DFT results

With HSE03, we obtain for the neutral V_Sn defect (site 2 of 2) in Sn3GaMg4 [P4/mmm] (32-atom simulation cell) (remark: doubtful) a mean density of states in a window of roughly ±0.4 eV centred on E_F of 0.382 states/eV per atom.